Simulation summary

formula & symmetry & system & method & remark & formation enthalpy [eV] \\
\hline
orthorhombic Lu$_{2}$LaIn$_{5}$Ga$_{4}$ & #25 & neutral La$_{\mathrm{In}}$ (site 5 of 5), 24-site supercell, all Δμ = 0 relative to the elemental phases & revPBE & doubtful: it includes the strain energy of another functional's geometry & 1.11 \\